First-principles data

DFT-HSE06 predicts that the lithium calcium gallium fluoride LiCaGaF6 (space group P-31c) has a theoretical least direct gap of 9.22 eV.
DFT-HSE06 gives C6H8N4 (space group Pna21) a theoretical least direct gap of 2.27 eV.
DFT-HSE06 predicts that ZnSnSbP (space group I212121) has a theoretical least direct gap of 0.51 eV.
DFT-HSE06 predicts that Ga2AlAsTe3 (space group Cm) has a theoretical least direct gap of 0.75 eV and a theoretical band gap with spin-orbit coupling of 0.65 eV.
DFT-HSE06 gives Pb2UTeO8 (space group P21/c) a theoretical least direct gap of 3.43 eV.
DFT-HSE06 gives Na2Pb3I8 (space group C2/m) a theoretical least direct gap of 3.39 eV.
DFT-HSE06 gives NaGdCoWO6 (space group P21) a theoretical least direct gap of 3.62 eV.
DFT-HSE06 gives BeCdGe2P4 (space group I-4) a theoretical least direct gap of 2.01 eV and a theoretical band gap with spin-orbit coupling of 1.69 eV.
DFT-HSE06 predicts that NaMg(SO4)F (space group C2/c) has a theoretical least direct gap of 7.88 eV.
DFT-r2SCAN predicts that La2MgO2Se2 (space group Ibam) has a theoretical least direct gap of 3.53 eV.
DFT-r2SCAN gives the zinc tantalum nitride ZnTa2N4 (space group Cc) (spin-paired calculation) a theoretical least direct gap of 1.39 eV.
HSEsol gives Ag3SbS4 (space group Pmn21) a theoretical least direct gap of 1.17 eV, a density of 5.07 g/cm³ and an energy above competing phases of -7 meV/atom.